Simulation summary

- LiNaAl2Se4 in Fmm2: DFT (LDA) calculated E_g 1.72 eV
- C2CuN2Se2 in C2/m, #12, at a pressure of 0.5 GPa: r2SCAN+D4 (remark: doubtful) electronic density of states near the Fermi level (within about 0.2 eV) 0.240 states/eV per atom, largest atomic spin magnetic moment 0.221 Bohr magnetons
- Zn2Ge in Fm-3m, #225: LDA+SOC electronic density of states near the Fermi level (within about 0.2 eV) 0.220 states/eV per atom, Fermi-surface average of v_F 10.31 10⁵ m/s
- TiAlRu in Pmma, #51: r2SCAN+D3(BJ)-ATM electronic density of states near the Fermi level (within about 0.4 eV) 0.603 states/eV per atom
- L12 Pd3Sn in Pm-3m: PBEsol+DMFT largest long-lived d-shell local moment in the paramagnetic state 0.000 Bohr magnetons, largest instantaneous d-electron local moment 0.674 Bohr magnetons, quasiparticle mass enhancement 1.026
- Y4BSeS2 in Imma, #74, 46% unlike-species pairs, Imma ordering: PET-MAD-S 1.6 (machine-learned potential) ΔE relative to the Cmmm configuration 37.45 meV/atom
- Ga3PAsSb in P3m1, #156: PET-OMat-S (machine-learned potential) lowest ω_opt(Γ) (< 0 if imaginary) 44.89 1/cm
- C8H8N4O2 in P21/c, #14: HSE06+D3 lattice parameter a 6.585 angstrom, c lattice constant 15.27 angstrom, crystal density 1.631 g/cm^3, average nearest-neighbor distance ⟨d_NN⟩ 1.135 angstrom, lattice angle β of the conventional cell 100.1 °, shortest H–X distance (X in the first shell) 1.006 angstrom
- TaSi3C4 in Amm2, #38, at a pressure of 3 GPa: DFT (r2SCAN) cell volume per atom 11.2 Å3/atom
- C5FeS5 in C2/c, #15: DFT (LDA) direction-averaged hole mass m_h (harmonic mean) 1.851 mₑ
- Hf3Fe in Cmcm: LDA+SOC calculated E_g 0.00 eV
- Ca2Y4Au4ZnAgIn6 in Imm2, #44: HISS calculated E_g 0.00 eV
- Sn4SSe3 in C2/m, #12: SCAN cell volume per atom 26.4 Å3/atom
- Ga2Al3NP4 in R3m, #160: DFT (r2SCAN) cell volume per atom 18.2 Å3/atom
- CdScAu in P-62m, #189: r2SCAN-L (remark: doubtful: it includes the strain energy of another functional's geometry) E_f -0.52 eV atom⁻¹
- LaHfSbO6 in P312, +0.5% biaxial strain in the (11-20) plane: DFT (r2SCAN) lattice parameter a 5.397 angstrom, c lattice constant 5.173 angstrom, crystal density 6.842 g/cm^3, average nearest-neighbor distance ⟨d_NN⟩ 2.056 angstrom, shortest Sb–X distance (X in the first shell) 1.992 angstrom, longest Sb bond length in the first coordination shell 1.996 angstrom
- NiAgGa4 in P4/mmm, #123, under uniaxial strain of -3% in the [001] direction, other dimensions fixed: DFT (LDA) calculated E_g 0.00 eV
- PtNiGeSi in P4mm: r2SCAN+rVV10 electronic density of states near the Fermi level (within about 0.2 eV) 0.221 states/eV per atom, Fermi-surface average of v_F 6.474 10⁵ m/s
- Ga2Al3BAs6 in Cm: PET-OMAD-S (machine-learned potential) cell volume per atom 21.2 Å3/atom
- BeZnSe2 in Cm: hybrid DFT (HSE06) calculated E_g 3.36 eV
- Ba3Al2Se6 in I4/mmm, #139: BLYP electronic density of states near the Fermi level (within about 0.4 eV) 0.139 states/eV per atom
- CaFeGe2 in Cmcm, #63: mBEEF net magnetic moment μ 0.00 μB/atom
- Al5NPSb3 in Cm, #8: SevenNet-l3i5 (machine-learned potential) (remark: doubtful: it relaxed to a cell whose proportions differ from the given one's by over 8%) cell volume per atom 22.7 Å3/atom
- Cs2TlInCl6 in P4/mmm, #123: PET-OMAD-S (machine-learned potential) cell volume per atom 32.0 Å3/atom
- LaPdIn2Si in I4mm, #107, shear strain of +5.4% between the [001] and [100] directions: DFT (r2SCAN) electronic density of states near the Fermi level (within about 0.2 eV) 0.286 states/eV per atom, energy relative to the unstrained structure 8.993 meV/atom, shear stress 2.373 GPa
- AgTaO3 (silver tantalate) in C2/m, #12: HSE06+BSE electron–hole binding energy of the lowest direct excitonic state 0.592 eV, optical reflectivity at a wavelength of 589 nm 14.86 %, refractive index n (λ = 589 nm) 2.255
- LuSiO in R-3m, #166, shear strain of +1.12% between the [11-20] and [1-100] directions: DFT (r2SCAN) (remark: doubtful) effective mass of electrons 0.27 mₑ
- HfNb4Se7Te3 in P3m1, #156: LAK calculated E_g 0.00 eV
- HfSn2S6, 2D sheet: DFT (PBEsol) effective mass of electrons 0.56 mₑ
- HgIn4Sb4Se in R3m, #160, +0.8% uniaxial deformation along [11-20]: PET-OMat-S (machine-learned potential) energy relative to the unstrained structure 0.292 meV/atom, uniaxial stress (+ tensile, − compressive) 0.347 GPa
- Er3PbB in Pm-3m, #221: DFT (PBEsol) electronic density of states near the Fermi level (within about 0.2 eV) 3.387 states/eV per atom, spin polarization near the Fermi level -82.28 %, largest atomic spin magnetic moment 2.590 Bohr magnetons
- PtNi2Ge4 in R-3m, #166, +2.4% biaxial strain in (0001), no Poisson relaxation: hybrid DFT (HSE06) electronic density of states near the Fermi level (within about 0.2 eV) 0.272 states/eV per atom, energy relative to the unstrained structure 17.02 meV/atom, average in-plane stress (tensile positive) 7.042 GPa